DFT results

r²SCAN with semicore states run on amorphous In-Zn oxide (In:Zn = 5:1), O atom (bonded to 4 In at 2.14 to 2.28 Å), defect-free, quenched sample 2 (remark: such values missed their lab check; a learned potential made the glass) finished: ¹⁷O quadrupole coupling constant (C_Q) = -2.81 MHz
r²SCAN-D4//PBE0-D3(BJ) run on gas-phase reaction V(SiH3)Cl3 → VCl3 + SiH3 (remark: not checked against measurements) finished: bond-breaking enthalpy at 298 K = 149.0 kJ/mol
RPBE on r²SCAN geometries run on Cu-Al compound CuAl₂ in I4/mcm, No. 140, Na incorporated on the Al sublattice (remark: not checked against measurements) finished: Na impurity formation energy, referenced to bulk Na and bulk Al = 1.09 eV
PBEsol (partly with r²SCAN force constants) + T-matrix and Boltzmann transport run on c-BN, C incorporated on the B sublattice, neutral charge state with 1 unpaired electron (remark: the same calculation in r2SCAN missed its lab check; leaves out scattering by the defect's spin or reorientation) finished: defect concentration at which κ_latt(300 K) is 10% below its defect-free value = 2.4e+19 cm⁻³, defect concentration at which κ_latt(300 K) is 50% below its defect-free value = 3.6e+20 cm⁻³
r²SCAN+rVV10 run on isolated Co adatom on Cu(100) with 25% Al in the top layer (remark: not checked against measurements; a lower route may have been missed; the added element's arrangement is assumed) finished: activation barrier for atomic exchange between the adatom and the surface layer = 0.961 eV
r²SCAN run on β-Si₃N₄ in P6₃/m, No. 176, Au interstitial (remark: the spin is unsure; a lower state may be missing) finished: unpaired electron count at charge +1 = 0.0, unpaired electron count at charge 0 = 1, unpaired electron count at charge -1 = 0.0, on-site magnetic moment of Au in the 0 charge state, integrated over the PAW sphere = 0.34 μ_B
r²SCAN-D4//ωB97X-D3(BJ) run on gas-phase dissociative ionization e⁻ + InMe(nPr) → InMe + nPr⁺ (rearranged) + 2 e⁻ (remark: not checked against measurements) finished: thermochemical onset at 0 K = 8.13 eV
r²SCAN+rVV10 run on pristine Ru(0001), band of the N-H stretch of NH bonded to C and Ru (one mode per cell) at the reacting site after the step aniline → NHPh* + H* (aniline dissociates at a bond to H), 1.0 nm² supercell (remark: not checked against measurements; the product may have lower forms) finished: IR intensity per cell with the field normal to the surface = 0.4 km/mol
r²SCAN run on polar orthorhombic (Pca21) ZrO₂ with Mg on 3.12% of the cation sites and compensating vacancies on 1.56% of the O sites, (001)-oriented film, ε = 0% (biaxial), one Zr₃₁MgO₆₃ special quasirandom structure, monodomain, x1 along the long cell axis, x3 along P referenced to fluorite (remark: not checked against measurements) finished: elastic stiffness constant C11 = 335 GPa, elastic stiffness constant C22 = 374 GPa, elastic stiffness constant C33 = 377 GPa, elastic stiffness constant C23 = 123 GPa, elastic stiffness constant C13 = 98 GPa, elastic stiffness constant C12 = 127 GPa
r²SCAN ΔSCF on HSE06 geometries run on all-amorphous La₂O₃-on-HfO₂ stack, Hf atom (bonded to 6 O at 2.03 to 2.21 Å; 5.7 Å into the amorphous HfO2 from the interface) in a stack (remark: atoms' shifts narrowly missed their lab check; one small model of the interface; the frozen core made Hf's shifts 21% too large in test molecules) finished: ΔEB(Hf 4f) referenced to the average line position inside the a-HfO₂ layer = 0.01 eV
PBE0-D3(BJ)/SMD//B3LYP-D4 run on scission of the Si-N bond of Si(NH₂)₂(OH)-NHSiH₃ (a Si3N4 model cluster) by H₂F₃⁻ in aqueous solution, microsolvated by 3 extra waters, 1 mol/L etchant, associative route (remark: this method missed its lab check) finished: ΔG(INT3, adduct) vs. separated reactants at 25 °C = -67.0 kJ/mol, free energy of the adduct INT4 relative to the isolated reactants at 25 °C = -28.3 kJ/mol, G_rel (TS5, H transfer, 25 °C, zero at separated reactants) = -26.5 kJ/mol, ΔG of the fifth intermediate (adduct) vs. separated reactants at 25 °C = -32.3 kJ/mol, ΔG(TS6, Si–N cleavage) vs. separated reactants at 25 °C = -20.9 kJ/mol, G_rel of the product complex (25 °C, reference: infinitely separated reactants) = -65.6 kJ/mol
rev-vdW-DF2 run on TaF3 adsorbed on N-terminated ε-TaN(10-11) finished: zero-point energy change on adsorption (ΔZPE) = 0.03 eV, net atoms-in-molecules (AIM) charge of the adsorbate = -0.03 e, adsorption-induced work function change at a coverage of one adsorbate per 1.12 nm² = 0.63 eV, highest harmonic vibrational frequency of the adsorbate = 629 cm⁻¹
PBEsol on HSE06 geometries run on SiO2 on Si(001) under 1.5% biaxial tension, Si dangling bond (backed by three Si, a centre of the Pb family) (charge -1; 0.7 Å into the Si from the interface; nearest its centre are Si at 0.0 Å, Si at 2.3 Å and Si at 2.4 Å) in a stack (remark: atoms' shifts narrowly missed their lab check; one small model of the interface) finished: defect-induced initial-state Si 2p core-level shift for one atom 0.0 Å from the defect center = -1.09 eV, defect-induced initial-state Si 2p core-level shift for one atom 2.3 Å from the defect center = -0.63 eV, change in Si 2p binding energy on introducing the defect (initial-state model, 2-atom average at 2.4 Å from the defect centre) = -0.51 eV, defect-induced initial-state O 1s core-level shift for one atom 3.1 Å from the defect center = -0.57 eV, defect-induced initial-state O 1s core-level shift for one atom 3.5 Å from the defect center = -0.56 eV, defect-induced initial-state O 1s core-level shift for one atom 3.6 Å from the defect center = -0.34 eV
r²SCAN-D4//ωB97X-D3(BJ) run on gas-phase ion-pair formation e⁻ + Ni(OH)(Me-amd) → Ni(OH)⁺ + Me-amd⁻ + e⁻, Me-amd: N,N'-dimethylacetamidinato (remark: not checked against measurements) finished: thermochemical onset at 0 K = 10.51 eV
LDA run on polar orthorhombic (Pca21) HfO₂ with In on 12.5% of the cation sites and Ta on 12.5% of the cation sites, no applied stress, random alloy modelled by one Hf₂₄In₄Ta₄O₆₄ SQS, single-domain, axis convention: 1 the longest axis, 3 parallel to P on the fluorite-referenced branch (remark: not checked against measurements) finished: elastic stiffness constant C11 = 386 GPa, elastic stiffness constant C22 = 400 GPa, elastic stiffness constant C33 = 384 GPa, elastic stiffness constant C23 = 138 GPa, elastic stiffness constant C13 = 119 GPa, elastic stiffness constant C12 = 159 GPa
ωB97M-V//ωB97X-D3(BJ) run on the gas-phase dissociation HfCl3(NiPr2)⁻ → HfCl3⁻ + NiPr2 (remark: not checked against measurements) finished: dissociation energy at 0 K = 3.60 eV
HSE06 (relaxed in HSE06) run on a-InGaZnO₄ (cooled at 3 K/ps) with interstitial H (remark: a learned potential made the glass; probably too shallow; leaves out levels buried in the valence band) finished: standard deviation across sites of the occupied Kohn–Sham hydrogen level, in the -1 charge state = 0.17 eV
r²SCAN+rVV10//rev-vdW-DF2 run on reaction Ti(N(CH3)2)3(Cp)* → Ti(N(CH3)2)3* + (Cp)* on Al-terminated γ-TiAl(110) (remark: the same calculation in rev-vdW-DF2 missed its lab check; no saddle, and the path may rise further; the slab's lower magnetic state isn't used) finished: Ea along the proposed path (from the adsorbed reactant) = 0.67 eV, apparent barrier along the proposed path, referenced to the gas-phase reactant = -0.47 eV
RPBE ΔSCF on r²SCAN+rVV10 geometries run on bare Co(0001) surface, C atom (in CH3In; bonded to 3 H and In) of reacted InMe3 (split into CH3In (on Co) and 2 × CH3 (on Co)), surface coverage 1.19 nm⁻² (remark: not checked against measurements; other products may be lower; the hole is probably overscreened in this small cell; a charge-transfer final state, so the main line may lie higher) finished: shift in carbon 1s binding energy from that of carbon bonded to 3 H and In in trimethylindium vapour, on adding the work function of the surface without the adsorbate = -0.54 eV
r²SCAN+rVV10 run on SiH2(NHtBu)2 adsorbed on α-quartz SiO2(0001) with 9.7 geminal silanols per nm², coverage 0.70 per nm², intact finished: closest H···N hydrogen-bonding contact, surface O-H as donor = 1.59 Å, maximum adsorption-induced Si–N bond length change = 0.035 Å, maximum adsorption-induced C–N bond length change = 0.030 Å, maximum adsorption-induced N–H bond length change = 0.010 Å
PBEsol on HSE06 geometries run on 3C-SiC, C vacancy next to a Si vacancy, 3C polytype, charge +1, spin 3/2, about C3v symmetry, nucleus: Si with 4 C at 1.85 to 1.89 Å, 1.85 Å from the atom with the most spin, mean of 3 alike (remark: a state with opposed spins is lower; not HSE06's ground state) finished: spin-up minus spin-down electron count in the atom's Voronoi cell = 0.014 electrons
r²SCAN run on interstitial H in amorphous In-Ga-Zn oxide (In:Ga:Zn = 4:2:3), charge -1, with H bonded to In at 2.00 Å, In at 2.01 Å, In at 2.32 Å, and 2.64 Å from the nearest O (remark: a learned potential made the glass; this method's wavenumbers just missed their lab check) finished: wavenumber of the stiffest harmonic H mode = 1262 cm⁻¹, QTAIM charge of H = -0.50 e
HSE06 run on β-Ga₂O₃ in C2/m, No. 12, As incorporated on the O sublattice, oxygen site having 4 gallium neighbours, mean distance 2.01 Å, excess of spin-up over spin-down worth 1 μB at charge +4 and 0 μB at charge +3 (remark: it has rearranged away from the named sites; one charge is never the lowest (negative U); an unsure charge correction; one vibration describes it poorly; the host also self-traps holes; such barriers missed their lab check, and real ones can be far lower) finished: ΔEb for hole capture, q = +3 (classical, from potential energy curves along the configuration coordinate) = 0.01 eV, hole capture barrier from Marcus theory (initial charge state +3) = 0.01 eV
PBEsol run on polar orthorhombic (Pca21) Hf₀.₅Zr₀.₅O₂ with Co on 6.25% of the cation sites and compensating vacancies on 3.12% of the O sites, no applied stress, random alloy modelled by one Hf₁₅Zr₁₅Co₂O₆₂ SQS, single-domain, axis convention: 1 the longest axis, 3 parallel to P on the fluorite-referenced branch (remark: not checked against measurements; the gap is narrow, which makes responses unsure) finished: elastic stiffness constant C44 = 71 GPa, elastic stiffness constant C55 = 74 GPa, elastic stiffness constant C66 = 100 GPa